Q: What does r²SCAN ΔSCF on HSE06 geometries give for an O atom (bonded to 2 Si at 1.63 to 1.98 Å and 1 Hf at 2.16 Å; 2.5 Å from the defect's centre; 0.7 Å into the amorphous SiO2 from the interface) at interstitial H (charge -1; 3.1 Å into the amorphous SiO2 from the interface) in a stack of (001)-oriented monoclinic HfO2 on amorphous SiO2 (remark: atoms' shifts narrowly missed their lab check; one small model of the interface)?
A: The O 1s core-level shift relative to the same atom in the defect-free structure is 0.46 eV.

Q: What does r²SCAN ΔSCF on r²SCAN+rVV10 geometries give for an O atom (bonded to H and C, and to Hf of the surface; donating 2 H bonds to O) of intact adsorbed 2,2,6,6-tetramethyl-3,5-heptanedione (enol) on hydroxylated (-111) surface of monoclinic HfO2 with 2.3 terminal and 2.3 bridging OH groups per nm² (0.57 nm⁻² coverage) (remark: not checked against measurements; at best metastable, as a reacted form is lower)?
A: The core-level O 1s binding-energy shift (relative to O bonded to H and C in gaseous Hthd) is 0.63 eV, the initial-state part of the O 1s shift (relative to O bonded to H and C in gaseous Hthd) is 1.77 eV and the final-state (screening) part of the O 1s shift (relative to O bonded to H and C in gaseous Hthd) is -1.14 eV.

Task: estimate the LAK ΔSCF on r²SCAN geometries result for an O atom (neighbours Ga at 1.88 Å (which has 5 O), Ga at 1.89 Å (5 O), Ga at 1.98 Å (4 O); 2.93 Å from the defect) at an O vacancy (charge 0; the missing O was bonded to 3 Ga; nearest metals Ga at 1.4 Å, Ga at 1.7 Å, Ga at 2.8 Å, Ga at 3.1 Å and Ga at 3.3 Å) in amorphous ternary oxide containing indium and gallium in a mole ratio of 1 to 5 (remark: not checked against measurements; a learned potential made the glass; includes a lasting rearrangement of the glass).
Answer: O 1s core-level shift (CLS) from the mean O binding energy in the pristine film -1.16 eV

Task: estimate the HSE06 ΔSCF result for an O atom (bonded to 2 Si at 1.64 to 1.65 Å with an angle of 144°; 3.6 Å from the defect's centre; 2.4 Å into the amorphous SiO2 from the Si/SiO2 interface at the channel's lower face) at an O vacancy (charge 0; 0.2 Å into the Si from the Si/SiO2 interface at the channel's lower face) in a stack of Si(001)/SiO2/HfO2 stack (remark: atoms' shifts narrowly missed their lab check; one small model of the interface).
Answer: O 1s core-level shift relative to the same atom in the defect-free structure 0.04 eV